[LC-ωPBE] Na8Se3S (Pm-3m) (remark: doubtful: it includes the strain energy of another functional's geometry): ΔE_mix vs. Fm-3m Na2Se and Fm-3m Na2S = 3.122 meV atom⁻¹